- SrCdZn2Sn (Imm2, no. 44): PBEsol lowest zone-center optical phonon frequency (negative if imaginary) 54.34 cm^-1, electron-phonon coupling constant λ 0.528, average distance an electron travels between collisions at room temperature 6.979 nm
- ordered Hf0.5Zr0.5Pd (Pmmm, no. 47): HISS S-wave velocity of the polycrystalline material 1.491 km s⁻¹, Debye temperature from elastic constants 190.6 K
- Ge2Bi2S5 (P-3m1, no. 164): r2SCAN+rVV10 lowest zone-center optical phonon frequency (negative if imaginary) -95.49 cm^-1
- SrCa2Te3 (P-3m1): PBEsol mean atomic volume 32.7 A^3/atom
- MgCd2HgTe4 (Pm, no. 6): BEEF-vdW electron effective mass m* 0.05 m_e
- RhNi2Ag3 (P4/mmm, no. 123), same cell size and shape as RhNi2Zn3: TM magnetic moment 0.22 Bohr magnetons per atom
- ordered Si2.5Ge1.5C (R3m, no. 160), at 2 GPa: MACE-MPA-0 (machine-learned potential) (remark: without LO-TO splitting) maximum zone-center phonon frequency (no LO-TO splitting) 686 cm^-1
- ZrTiAgCu (P4mm, no. 99): PBEsol mean atomic volume 16.6 A^3/atom
- Mg6SnAl (P4/mmm, no. 123): r2SCAN phonon-limited in-plane resistivity ρab at room temperature 7.587 μΩ cm, e-ph resistivity at room temperature (I ∥ c) 8.261 μΩ cm, electron-phonon coupling constant λ 0.381, average distance an electron travels between collisions at room temperature 14.40 nm
- InAsO4 (I-4): HSE06+BSE lowest direct exciton binding energy 1.418 eV, E_opt (first bright exciton) 3.940 eV, n(589 nm) with excitonic effects 1.753
- Ti3Cu4Sn2 (P-62m, no. 189): r2SCAN+SOC mean density of states in a window of roughly ±0.2 eV centred on EF 0.535 states/eV per atom
- Ta6AgSn (Pm-3, no. 200): MS-PBEl mean atomic volume 17.9 A^3/atom
- CoTe5 (P2/m), at 2 GPa: BEEF-vdW mean density of states in a window of roughly ±0.2 eV centred on EF 0.601 states/eV per atom
- ordered Ba0.5Sr0.5 (Pm-3m, no. 221): HISS calculated energy gap 0.00 eV
- LiYRhBi (F-43m): PBEsol mean atomic volume 18.7 A^3/atom
- Ta5Pt (C2/m, no. 12), (100) in-plane biaxial strain of -0.75%: r2SCAN mean atomic volume 17.3 A^3/atom